DFT results

stannite Cu2CdSnS4 (I-42m) (+2.4% uniaxial strain along [100]) was studied in r2SCAN meta-GGA (remark: without LO-TO splitting), where its highest Γ-point phonon frequency equals 343 cm-1. Within MACE-MPA-0 (machine-learned potential), Li2TaBiO6 (R3, No. 146) (remark: without LO-TO splitting) is found to have a highest Γ-point phonon frequency of 736 cm-1. CaSeO4 (I41/amd, No. 141) was studied in r2SCAN meta-GGA (remark: without LO-TO splitting), where its highest Γ-point phonon frequency equals 895 cm-1. GaIn4As3Bi2 (R3m, No. 160) (in the unit cell of GaIn4As3Sb2) was studied in PET-MAD-S 1.6 (machine-learned potential) (remark: without LO-TO splitting), where its highest Γ-point phonon frequency equals 253 cm-1. Within HSE06 hybrid DFT, SrAuGa3 (I4mm, No. 107) (remark: without LO-TO splitting) is found to have a highest Γ-point phonon frequency of 199 cm-1. Within PET-MAD-S 1.6 (machine-learned potential), InGa3AsSb3 (Cm, No. 8) (remark: without LO-TO splitting) is found to have a highest Γ-point phonon frequency of 173 cm-1. Within EAM (force field), MoPd2Au2 (P-3m1, No. 164) (remark: without LO-TO splitting) is found to have a highest Γ-point phonon frequency of 191 cm-1. Sr3V2O8 (R-3m, No. 166) (biaxially strained by +1.5% in the (10-10) plane) was studied in DFT (PBEsol) (remark: without LO-TO splitting), where its highest Γ-point phonon frequency equals 874 cm-1. Within MACE-MPA-0 (machine-learned potential), In2Al5As4Sb3 (R3m, No. 160) (in the unit cell of Ga2Al5As4Sb3) (remark: without LO-TO splitting) is found to have a highest Γ-point phonon frequency of 371 cm-1. Within AM05, CaAl2Si2O8 (P-3) (remark: without LO-TO splitting) is found to have a highest Γ-point phonon frequency of 1148 cm-1. Within MACE-MPA-0 (machine-learned potential), MgCdInBi (Pmmm, No. 47) (uniaxial strain ε = -2.4% along [001]) (remark: doubtful: it relaxed to a cell whose proportions differ from the given one's by over 8%; without LO-TO splitting) is found to have a highest Γ-point phonon frequency of 150 cm-1. Within r²SCAN+D3(BJ), YTiNO2 (I212121) (remark: without LO-TO splitting) is found to have a highest Γ-point phonon frequency of 892 cm-1. Within HSE06 hybrid DFT, Ru2AgGa4 (I4/mmm, No. 139) (remark: without LO-TO splitting) is found to have a highest Γ-point phonon frequency of 253 cm-1. Rh2Fe3 (I4/mmm, No. 139) was studied in PET-OMat-S (machine-learned potential) (remark: without LO-TO splitting), where its highest Γ-point phonon frequency equals 261 cm-1. PtPdSi4 (P4/mmm) (at 15 GPa) was studied in HSE06 hybrid DFT (remark: without LO-TO splitting), where its highest Γ-point phonon frequency equals 478 cm-1. Within r2SCAN meta-GGA, Sn2PbSi (P-6m2, No. 187) (in the unit cell of Sn2GeSi) (remark: without LO-TO splitting) is found to have a highest Γ-point phonon frequency of 475 cm-1.